cubic MgO (space group Fm-3m), substitutional vanadium on the Mg site, charge +1, spin 1, about D4h symmetry, nucleus: Mg with 6 O at 2.08 to 2.13 Å, 3.0 Å from the atom with the most spin, mean of 8 alike | DD-PBE0 on HSE06 geometries (remark: the isotropic part lacks core polarization) | isotropic ²⁵Mg hyperfine coupling a: -0.36 MHz | axial ²⁵Mg hyperfine coupling b (A∥ = a + 2b): -0.17 MHz
clean (110) facet of rutile-structured GeO₂, reaction Ge(acac)4* + 4 H* (on O) → Ge vacancy holding 4 H + Ge(acac)4(g) at a top Ge atom (originally bonded to 5 O), in-plane supercell area: 1.43 nm2 | HSE06-D3(BJ)//r2SCAN+rVV10 (remark: not checked against measurements; crowded by its periodic images; sensitive to the slab's thickness) | desorption energy of the etch product: 3.36 eV
orthorhombic TiSi₂ (space group Cmcm), interstitial C atom (Cᵢ), energetically preferred site, relative to C in diamond | RPBE on rescaled r2SCAN geometries (remark: not checked against measurements) | solution energy (without zero-point energy): 2.29 eV
RuHCl(CO)₃* → RuCl(CO)₃* + H* on Al/Ru-terminated RuAl(110) | harmonic transition-state theory on r2SCAN+rVV10//rev-vdW-DF2 (remark: the same calculation in rev-vdW-DF2 missed its lab check on barriers; the slab's lower magnetic state isn't used) | log10 of the forward rate constant in s⁻¹ (200 °C): 12.6 | log10 of the forward rate constant in s⁻¹ (300 °C): 12.9 | log10 of the forward rate constant in s⁻¹ (400 °C): 13.1 | log10 of the backward rate constant in s⁻¹ (300 °C, per site at unit coverages): 6.9
AlCl adlayer/Al-terminated D0₂₃-ZrAl₃(110), periodic surface cell of 1.47 square nanometres | r2SCAN+rVV10//rev-vdW-DF2 (remark: not checked against measurements) | mean adsorption energy per adsorbate (negative if bound) (9.5 per nm²): -2.31 eV
amorphous In-Ga mixed oxide with a molar In-to-Ga ratio of 1:5, O atom (bonded to 3 Ga; 2.76 Å from the defect) at an O vacancy holding one H (charge +1; as H on metal; the missing O was bonded to 3 Ga; nearest metals Ga at 2.0 Å, Ga at 2.1 Å, Ga at 2.2 Å, In at 3.5 Å and In at 3.7 Å) | r2SCAN meta-GGA (remark: not checked against measurements; a learned potential made the glass; without the cell's charged background, about 0.2 eV higher per unit of positive charge; with the core hole its sign may differ) | initial-state O 1s binding-energy shift (relative to its element's mean in the defect-free film): -0.56 eV | initial-state O 1s binding-energy shift (relative to the same atom without the defect): -0.01 eV
vacancy on an O site near the interface of SiO₂ with polar-face 4H-SiC (structure model 3), 0.6 Å into the amorphous SiO2 from interface 2, the C face, (000-1), of 4H-SiC against SiO2, total charge +1, reaction: among the atoms of Si-H-C, a step that breaks C-H and Si-H and forms C-Si and O-H | r2SCAN + transition-state theory with a kT/h prefactor (remark: one path at one site in one model; a more direct path may be much lower; the products have a lower arrangement; not checked against measurements) | log10 of the zero-point-corrected reverse rate per second (at 125 °C): 1.7 | log10 of the zero-point-corrected reverse rate per second (at 400 °C): 6.5
gaseous Co(CF3)(CO)4, name: tetracarbonyl(trifluoromethyl)cobalt | ωB97M-V without VV10//ωB97X-D3(BJ) | dipole moment: 3.53 D
the reaction HCOOH* → HCOO* + H* on Ru(10-15) precovered with 2.2 tmm per nm², 1.35 nm² cell, tmm: trimethylenemethane | harmonic transition-state theory on r2SCAN+rVV10//rev-vdW-DF2 (remark: the same calculation in rev-vdW-DF2 missed its lab check on clean surfaces' barriers; the layer rearranges into a lower form than its reference; an adsorbed state may be short-lived; the layer has a lower arrangement that the search missed; the barrier may be too high, as the path starts above the reactants' lowest state; counts from the reactant's rearranged layer; the top may be too high, as its layer is in a higher form than the reactant's; the search may have missed a lower arrangement of the layer) | log10 of the forward rate constant in s⁻¹ (200 °C): 6.6 | log10 of the forward rate constant in s⁻¹ (300 °C): 7.9 | log10 of the forward rate constant in s⁻¹ (400 °C): 8.8
diamond-cubic Ge (space group Fd-3m), N on Ge's site next to interstitial O, at the measured lattice, charge 0, spin 1/2, about C1 symmetry | DD-PBE0 on HSE06 geometries | net spin on all the Ge atoms: 0.90 electrons | net spin on all the N atoms: 0.09 electrons | net spin on all the O atoms: 0.01 electrons
amorphous mixed oxide of indium, gallium and zinc in the atomic proportions 2:3:1, H atom (of a hydroxyl; nearest O at 0.971 and 2.51 Å; its O has Ga at 1.93 Å (which has 4 O), Ga at 2.17 Å (5 O)) at interstitial H (charge +1; as a hydroxyl; nearest metals Ga at 2.4 Å, Ga at 2.7 Å, Ga at 2.7 Å, Ga at 3.4 Å and In at 3.5 Å) | r2SCAN meta-GGA (remark: such values missed their lab check, which had only other elements; a learned potential made the glass) | quadrupole coupling C_Q of ²H: 0.285 MHz | field-gradient asymmetry η: 0.04
N vacancy with added F near the interface of h-BN on monolayer MoS₂, 1.8 Å into the h-BN from interface 1 | HSE06+D3(BJ) (remark: one site in one model) | net spin moment (charge state +2): 0.00 μB | length of the F atom's shortest bond, to B (charge state +2): 1.504 Å | intrinsic atomic orbital (IAO) charge of the F atom (charge state +2): -0.16 e
amorphous In-Ga mixed oxide with a molar In-to-Ga ratio of 1:1, O atom (bonded to 1 In and 2 Ga at 1.85 to 2.24 Å), quenched, defect-free, sample ID 6 | r2SCAN with semicore states (remark: such values missed their lab check; a learned potential made the glass) | quadrupole coupling C_Q of ¹⁷O: -4.50 MHz
hexagonal Co (space group P6₃/mmc), one carbon atom captured by a single vacancy, FM, equilibrium vacancies, p(CH₄) = p(H₂) = 1 bar, compound formation neglected | PBEsol on rescaled RPBE geometries (remark: not checked against measurements) | log10 of the solubility in C atoms per host atom (100 °C): -39.2 | log10 of the solubility in C atoms per host atom (400 °C): -19.0 | log10 of the solubility in C atoms per host atom (800 °C): -9.4
orthorhombic NiSi (space group Pnma), As_Si–O_Ni pair with O off-center, MnP-type structure, 96-site supercell | PBEsol on rescaled r2SCAN geometries (remark: not checked against measurements; may include binding to the vacancy beside O) | binding energy (of the most stable configuration found, positive if they attract): 0.495 eV
amorphous mixed oxide of indium, gallium and zinc in the atomic proportions 1:1:2, Zn atom (with a share of the trapped electrons; neighbours O at 2.07, 2.12 and 2.15 Å; nearest metal Ga at 2.34 Å; 3.4 Å from the defect) at interstitial H (charge -1; as a hydroxyl; nearest metals Ga at 2.3 Å, Zn at 2.5 Å, Ga at 2.5 Å, Ga at 2.8 Å and Zn at 3.0 Å) | r2SCAN meta-GGA (remark: a learned potential made the glass; metals trap two of the electrons, and in HSE06 such forms are almost never as stable as charge +1; includes a lasting rearrangement of the glass) | gain of s electrons in the atom's sphere (relative to the same atom without the defect): 0.11
gas-phase formation of TaH(CH₃)₃Cl and GeH₃Cl from Ta(CH₃)₃Cl₂ and GeH₄ via ligand exchange | ωB97X-D3(BJ) | Ta-H distance (new bond in the first product): 1.75 Å | Ta-H Mayer bond order (new bond in the first product): 0.96 | Hirshfeld charge on the Ta in the first product: 0.65 e | Ge-Cl distance (new bond in the second product): 2.15 Å | Ge-Cl Mayer bond order (new bond in the second product): 1.01 | Hirshfeld charge on the Ge in the second product: 0.33 e
Ir growth on Ir(211) by thermal ALD with alternating Ir(EtCp)(chd) and HCOOH pulses, doses: 10 Pa for 2 s then 100 Pa for 10 s, with 5 s purges, chd: 1,3-cyclohexadiene | a mean-field microkinetic model on optB88-vdW//rev-vdW-DF2 (worse than guessing on published processes) (remark: this model missed its lab check; every site acts as a step edge in the model; the precursor already loosens a ligand as it lands; the model has no sink for the precursor's carbon, so any that stays limits growth; no growth of Ir, with solid C favoured; that may be false, as this functional puts deposition too far uphill; not yet steady; a gap in growth may be false, as a full layer can jam in the model) | net Ir growth per cycle (200 °C): 0.064 atoms/nm² | net Ir growth per cycle (300 °C): 0.081 atoms/nm²
orthorhombic Si₂CN₄ (space group Aea2), substitutional Mn on the Si site (Mn_Si) | HSE06 hybrid DFT | distance from the Mn atom to its nearest neighbour, N (charge -2): 2.00 Å | displacement of the Mn atom from the lattice site (charge -2): 0.33 Å
bare wurtzite ZnO(10-10), F atom (in C5HF6O2; bonded to C; one of 6 alike) of reacted hexafluoroacetylacetone (enol) (split into C5HF6O2 (on Zn) and H (on O)), coverage 0.75 per nm² | r2SCAN ΔSCF on r2SCAN+rVV10 geometries (remark: its lab check passed, but had no case like this; other products may be lower) | core-level F 1s binding energy (from the vacuum level of the adsorbate-free surface, calibrated to one measured line): 693.03 eV
alpha-quartz SiO2 (space group P3221), Ir on Si's site, charge -2, spin 1/2, about C1 symmetry, nucleus: O with 1 Si at 1.58 Å and 1 Ir at 2.05 Å, part of the defect, 2.05 Å from the atom with the most spin | DD-PBE0 on HSE06 geometries (remark: the sign means little, as η is near 1) | quadrupole coupling eQVzz/h of ¹⁷O: -3.54 MHz
amorphous In-Zn mixed oxide with a molar In-to-Zn ratio of 1:2, In atom (neighbours O at 2.03, 2.09, 2.11, 2.21 and 2.28 Å; nearest metal Zn at 2.92 Å), quenched, defect-free, sample ID 4 | HSE06 ΔSCF on r2SCAN geometries (remark: not checked against measurements; a learned potential made the glass) | core-level In 3d binding-energy shift (relative to its element's mean in the defect-free film): -0.04 eV
splitting of surface-bound ZnI into adsorbed zinc and iodine atoms on Mo(110) | RPBE//rev-vdW-DF2 (remark: a bond is so stretched that an adsorbate may be little more than its pieces) | activation barrier from the adsorbed reactant: 0.00 eV
4H-SiC (space group P63mc), Be on Si's site next to interstitial F, 4H polytype, charge 0, spin 1/2, on the hexagonal site of Si, about Cs symmetry, nucleus: F with 1 C at 1.48 Å and 1 Be at 1.52 Å, part of the defect, 2.29 Å from the atom with the most spin | DD-PBE0 on HSE06 geometries | isotropic ¹⁹F hyperfine coupling a: 454 MHz | axial ¹⁹F hyperfine coupling b (A∥ = a + 2b): 36.3 MHz | net spin on the atom (in its Voronoi cell): 0.033 electrons